First-principles data

gas-phase reaction Mo(N(CH3)2)4 + HOSiH2OSiH2OH → Mo(OSiH2OSiH2OH)(N(CH3)2)3 + HN(CH3)2, second reactant: a molecular model of a pair of neighbouring silanols; surface modeled: silica by PBE0-D3(BJ)//ωB97X-D3(BJ) (remark: not checked against measurements) -> enthalpy change from reactants to products at 298 K -55.8 kJ/mol
gas-phase reaction Sn(OiPr)4 → Sn(OH)(OiPr)3 + propene by PBE0-D3(BJ) (remark: not checked against measurements) -> reaction enthalpy change, ΔH_rxn (298 K) 71.8 kJ/mol, entropy of reaction at 298 K and 1 bar 207 J/(mol K)
gas-phase reaction AlH2(CH3) → AlH(CH3) + H by rev-vdW-DF2//PBE0-D3(BJ) (remark: not checked against measurements) -> molar enthalpy of reaction at 298 K 345.0 kJ/mol
gas-phase ligand exchange between NbF5 and BH3 to form NbHF4 and BH2F by PW6B95-D3(BJ)//ωB97X-D3(BJ) (remark: not checked against measurements) -> enthalpy change from reactants to products at 298 K 6.1 kJ/mol